Q: What does ωB97M-V/SMD//B3LYP-D4 with 12 explicit outer waters and a learned potential's vibrations give for the aqueous conversion of [Bi(C3H4N2)(H2O)7]³⁺ (square antiprismatic, singlet, ligand bound by 1 ring N, protonated at ring N) to [Bi(C3H4N2)(H2O)8]³⁺ (tricapped trigonal prismatic, singlet, ligand bound by 1 ring N, protonated at ring N) (balanced by liquid water; ligand, in any protonation state: pyrazole) (remark: not checked against measurements; unsure by about 10 kJ/mol)?
A: The ΔG°(25 °C) is 27.0 kJ mol⁻¹.

Q: What does r2SCAN-D4/SMD//B3LYP-D4 with no outer waters give for the aqueous conversion of [Cd(C2H4NO2)(H2O)4]⁺ (octahedral, singlet, ligand bound by 1 amine N and 1 carboxyl O) to [Cd(C2H4NO2)(H2O)3]⁺ (trigonal bipyramidal, singlet, ligand bound by 1 amine N and 1 carboxyl O) (balanced by liquid water; ligand, in any protonation state: glycinate) (remark: not checked against measurements)?
A: The ΔG°(25 °C) is 9.2 kJ mol⁻¹.

Q: What does ωB97M-V/SMD//B3LYP-D4 with no outer waters give for the aqueous reaction of the singlet octahedral complex [TaF(OH)$_5$]⁻ to give the singlet trigonal-bipyramidal complex [TaOF(OH)$_3$]⁻ (any H2O consumed or released counted as liquid water) (remark: not checked against measurements)?
A: The ΔG°(25 °C) is 6.4 kJ mol⁻¹.

Task: estimate the r2SCAN-D4/SMD//B3LYP-D4 with no outer waters result for the aqueous conversion of [NbOF3(OH)2]²⁻ (octahedral, singlet) to [NbO2F3]²⁻ (trigonal bipyramidal, singlet) (any H2O consumed or released counted as liquid water) (remark: not checked against measurements).
Answer: ΔG°(25 °C) 11.6 kJ mol⁻¹